Computed values

Formula & Symmetry & System & Theory & Result \\
\hline
La5Ag2Sb & I4/mcm & - & r²SCAN+rVV10 & maximum local magnetic moment 0.15 μ_B; μ_0M 0.07 T; magnitude of the spin polarization at the Fermi level 2 %; energy of the lowest non-ferromagnetic order relative to the ferromagnetic state 6 meV per magnetic atom \\
CsCl-type RuAl & - & (110) facet & r2SCAN meta-GGA & WF 4.8 eV \\
ilmenite-type ZnSiO3 & R-3 & - & HSE06 hybrid DFT & calculated VBM–CBM gap 6.0 eV \\
MgIn2Se2S2 & R-3m & - & DD-r²SCANH with spin-orbit coupling & calculated VBM–CBM gap 2.6 eV \\
ZnBe3Se4 & I-42m & - & HSE06 hybrid DFT & calculated VBM–CBM gap 3.5 eV \\
La4FeGa3O12 & P-1 & - & r2SCAN meta-GGA & bulk modulus B 178 GPa \\
Zn2BPN4 & Pc & - & r2SCAN meta-GGA & bulk modulus B 243 GPa \\
CaMgTeSe & P63mc & - & r²SCAN+rVV10 & volume per atom 26 Å³ per atom \\
ordered Hg0.75Zn0.25Se & I-42m & (110) facet & r²SCAN+rVV10 & E_surf 0.4 J/m² \\
Ti3TaC4 & I4/mmm & - & r2SCAN meta-GGA & E_form -1.0 eV per atom \\
Ho2ScRu2Si3 & C2/m & - & r2SCAN meta-GGA & rigidity modulus 73 GPa; Young's modulus 183 GPa \\
BeSiB2As4 & I-4 & - & HSE06 hybrid DFT & calculated direct gap E_g^dir 1.60 eV; bandgap calculated with spin–orbit coupling (SOC) 1.35 eV \\